Simulation summary

Crystal & Symmetry & Case & Method & Remark & (3+/+) transition level above the valence band [eV] \\
\hline
HfO2 & P42/nmc & interstitial Ta & G₀W₀@r2SCAN + r2SCAN relaxation energies & a lower state may be missing; spin-orbit coupling matters here, and is left out; less sure for a partly filled d or f shell; the host's gap may be too narrow; not converged with the cell's size; not checked against measurements & 4.17 \\